Simulation summary

When Cd2Hg2Te3S (P1) (-3% uniaxial strain along [001], other dimensions held) is calculated with mBEEF, the energy relative to the unstrained cell is 5.113 meV/atom and the uniaxial stress, positive in tension is -1.628 GPa.

We ran SevenNet-0 (machine-learned potential) on 9R-RuBaO3 (R-3m) (ε_biax = +1% in the (0001) plane) and found that its energy relative to the unstrained cell is 1.516 meV/atom and its mean in-plane stress, positive in tension is 1.676 GPa.

When CaAs (P-62m) (under uniaxial strain of -1% in the [0001] direction) is calculated with MACE-MPA-0 (machine-learned potential), the energy relative to the unstrained cell is 0.754 meV/atom and the uniaxial stress, positive in tension is -0.925 GPa.

We ran PET-OMAD-S (machine-learned potential) on ordered Ge0.5Si0.5O2 (I41md) (ε_biax = -1.5% in the (001) plane) and found that its energy relative to the unstrained cell is 5.369 meV/atom and its mean in-plane stress, positive in tension is -6.878 GPa.

When C11H17NO3 (P1) (under uniaxial strain of +1.5% in the [001] direction, other dimensions fixed) is calculated with rVV10, the energy relative to the unstrained cell is 0.080 meV/atom and the uniaxial stress, positive in tension is 0.338 GPa.

When Ni5Cu5Co2 (C2/m) ((001) in-plane biaxial strain of +1.5%, no out-of-plane cell relaxation) is calculated with PET-OMat-S (machine-learned potential), the energy relative to the unstrained cell is 5.738 meV/atom and the mean in-plane stress, positive in tension is 5.285 GPa.

We ran r²SCAN on Pb6SSe4Te (P3m1) (ε_biax = -1.2% in the (0001) plane) and found that its energy relative to the unstrained cell is 2.058 meV/atom and its mean in-plane stress, positive in tension is -0.910 GPa.

When Bi3SbSeTe5 (R3m) ((0001) in-plane biaxial strain of +3%, no out-of-plane cell relaxation) is calculated with r2SCAN+D3(BJ), the energy relative to the unstrained cell is 16.40 meV/atom and the mean in-plane stress, positive in tension is 2.477 GPa.

When TiSrN2O8 (C2/c) (ε_biax = -3.6% in the (100) plane) is calculated with r²SCAN, the energy relative to the unstrained cell is 18.32 meV/atom and the mean in-plane stress, positive in tension is -6.717 GPa.

We ran Stillinger-Weber (force field) on Zn2Cd3Se2Te3 (R3m) (sheared by +6.75% between the [1-100] and [0001] axes) and found that its energy relative to the unstrained cell is 9.184 meV/atom and its shear stress is 1.498 GPa.

We ran GGA-PBEsol on cubic AlLaO3 (Pm-3m) (ε_biax = -2% in the (001) plane) and found that its energy relative to the unstrained cell is 11.50 meV/atom and its mean in-plane stress, positive in tension is -8.947 GPa.

We ran r²SCAN on CuAgO2 (P21/c) (sheared by +1.8% between the [100] and [010] axes) and found that its energy relative to the unstrained cell is 0.525 meV/atom and its shear stress is 0.807 GPa.

We ran GGA-PBEsol on ordered Hg0.6Zn0.4S (R3m) (ε_biax = +2% in the (11-20) plane) and found that its energy relative to the unstrained cell is 5.802 meV/atom and its mean in-plane stress, positive in tension is 2.097 GPa.

When ordered GaP0.5As0.5 (Cm) ((010) in-plane biaxial strain of +3%, no out-of-plane cell relaxation) is calculated with PET-OMat-S (machine-learned potential), the energy relative to the unstrained cell is 19.13 meV/atom and the mean in-plane stress, positive in tension is 4.296 GPa.

When Nb6Ta (I4/mmm) (ε_biax = +1.6% in the (001) plane) is calculated with r²SCAN (remark: doubtful), the energy relative to the unstrained cell is 5.878 meV/atom.

When NiCoFe14 (I4/mmm) (ε_biax = +2% in the (001) plane) is calculated with GGA-PBEsol (remark: doubtful), the energy relative to the unstrained cell is 6.608 meV/atom.

When NpSi2 (C2/c) (ε_biax = +3% in the (001) plane) is calculated with GGA-PBEsol (remark: doubtful), the energy relative to the unstrained cell is 19.43 meV/atom.

When Ag2CeK2S4 (C2/m) (under uniaxial strain of -4.5% in the [001] direction, other dimensions fixed) is calculated with PET-OMat-S+D3(BJ) (machine-learned potential), the energy relative to the unstrained cell is 10.08 meV/atom and the uniaxial stress, positive in tension is -3.193 GPa.

We ran GGA-PBEsol on tetragonal CdCu2GeSe4 (ε_biax = +2% in the (001) plane) and found that its energy relative to the unstrained cell is 3.485 meV/atom.

We ran r²SCAN on GaIn5P6 (P3m1) (ε_biax = -2% in the (0001) plane) and found that its energy relative to the unstrained cell is 10.14 meV/atom and its mean in-plane stress, positive in tension is -3.277 GPa.

We ran r²SCAN on Sc6AsN5 (P31m) (ε_biax = -0.5% in the (0001) plane) and found that its energy relative to the unstrained cell is 0.325 meV/atom and its mean in-plane stress, positive in tension is -0.669 GPa.

We ran GGA-PBEsol on Lu3ScSb4 (Pm-3m) (+3% uniaxial strain along [111]) (remark: doubtful) and found that its energy relative to the unstrained cell is 2.616 meV/atom.

We ran SevenNet-l3i5 (machine-learned potential) on Ir3Co3Cr2 (Fmmm) (under uniaxial strain of +2.25% in the [100] direction) and found that its energy relative to the unstrained cell is 2.003 meV/atom and its uniaxial stress, positive in tension is 2.405 GPa.

When NbYSe4 (C2/c) (ε_biax = +1.5% in the (100) plane) is calculated with r²SCAN, the energy relative to the unstrained cell is 3.741 meV/atom and the mean in-plane stress, positive in tension is 1.663 GPa.

When Al4Ni3Ru2W (P4mm) (under uniaxial strain of +3% in the [110] direction) is calculated with GGA-PBEsol (remark: doubtful), the energy relative to the unstrained cell is 8.702 meV/atom.

We ran DFT-LDA on gray As (under uniaxial strain of +4.5% in the [11-20] direction, other dimensions fixed) and found that its energy relative to the unstrained cell is 19.63 meV/atom and its uniaxial stress, positive in tension is 6.482 GPa.

When TaAs2 (C2/m) (sheared by +2.25% between the [010] and [001] axes) is calculated with PET-OMat-S (machine-learned potential), the energy relative to the unstrained cell is 2.588 meV/atom and the shear stress is 2.005 GPa.

We ran r²SCAN on hexagonal GaInO3 (P63/mmc) (sheared by +1.12% between the [11-20] and [0001] axes) and found that its energy relative to the unstrained cell is 0.448 meV/atom and its shear stress is 1.117 GPa.

When Sc2SrS3O (Cmc21) (ε_biax = +1.5% in the (001) plane) is calculated with r²SCAN, the energy relative to the unstrained cell is 3.156 meV/atom and the mean in-plane stress, positive in tension is 1.768 GPa.

When Ag2SiTe3 (Imm2) (-0.75% uniaxial strain along [100]) is calculated with SCAN+rVV10, the energy relative to the unstrained cell is 0.206 meV/atom and the uniaxial stress, positive in tension is -0.288 GPa.

When ordered Si0.5Sn0.5 (P-3m1) (under uniaxial strain of -2% in the [11-20] direction) is calculated with r²SCAN, the energy relative to the unstrained cell is 3.921 meV/atom and the uniaxial stress, positive in tension is -2.328 GPa.

We ran r²SCAN on In2CaSiO6 (Cc) (ε_biax = -2.4% in the (001) plane) and found that its energy relative to the unstrained cell is 9.095 meV/atom and its mean in-plane stress, positive in tension is -4.459 GPa.